## silicon carbide (P63mc, hexagonal), 4H polytype, pure shear stress on the (11-22) plane in the [-1-123] direction
DFT (r2SCAN) results
initial shear modulus: 191 GPa

## zirconium diboride (P6/mmm, hexagonal), AlB2 structure, sheared on the (0001) plane in the [2-1-10] direction, all other stresses zero
DFT (r2SCAN) results
initial shear modulus: 257 GPa

## lithium tantalate (R3c, rhombohedral), LiNbO3 structure, sheared on the (01-12) plane in the [0-111] direction, all other stresses zero
DFT (r2SCAN) results
initial shear modulus: 87 GPa

## Si (Fd-3m), in shear on (110) along [1-10], other stresses relaxed
DFT (r2SCAN) results
initial shear modulus: 54 GPa

## aluminum (Fm-3m, cubic), pure shear stress on the (110) plane in the [001] direction
DFT (r2SCAN) results
initial shear modulus: 48 GPa

## zinc oxide (P63mc, hexagonal), wurtzite, (11-20)[0001] shear, all other stress components relaxed
DFT (r2SCAN) results
initial shear modulus: 39 GPa

## Pd (Fm-3m), in shear on (111) along [11-2], other stresses relaxed
DFT (r2SCAN) results
remark: a lower, probably false magnetic state was set aside
initial shear modulus: 28.4 GPa

## lanthanum oxide (P-3m1, trigonal), A-type structure, in shear on (11-20) along [0001], other stresses relaxed
DFT (r2SCAN) results
remark: the indices depend on the axes' setting, which may be turned 180° about c from the usual one
initial shear modulus: 40 GPa

## ruthenium (P63/mmc, hexagonal), pure shear stress on the (10-10) plane in the [-12-10] direction
DFT (r2SCAN) results
initial shear modulus: 202 GPa

## boron nitride (F-43m, cubic), pure shear stress on the (111) plane in the [-1-12] direction
DFT (r2SCAN) results
initial shear modulus: 361 GPa

## molybdenum (Im-3m, cubic), pure shear stress on the (110) plane in the [1-11] direction
DFT (r2SCAN) results
initial shear modulus: 135 GPa